Computed values

Within DFT-HSE06, Ag_Mg (q = 0) (site 2 of 2) in Mg3AgIn12 (space group P4/mmm, tetragonal) (supercell of 32 atoms) is found to have a mean density of states in a window of roughly ±0.4 eV centred on EF of 0.373 states/eV per atom.

Hf2Ti2NiPd (space group Pmn21, orthorhombic) was studied in r²SCAN+rVV10, where its mean density of states in a window of roughly ±0.4 eV centred on EF equals 0.901 states/eV per atom and its mixing energy relative to HfTiNi and HfTiPd in the Pnma structure equals 7.893 meV atom⁻¹.

A neutral Ru vacancy in LaRuSn (space group C2/m) (36-atom cell) was studied in DFT-r2SCAN, where its mean density of states in a window of roughly ±0.4 eV centred on EF equals 0.476 states/eV per atom.

RhPd4Cu5 (space group P4/mmm) was studied in DFT-r2SCAN, where its mean density of states in a window of roughly ±0.4 eV centred on EF equals 0.888 states/eV per atom, its spin polarization ratio near the Fermi energy equals -21.70 % and its highest spin magnetic moment among all atomic sites equals 0.971 μB.